Computed values

When GeSb₃Te₆ (#146) is calculated with r2SCAN, from the optical spectrum, the Drude plasma energy ħω_p is 1.95 eV.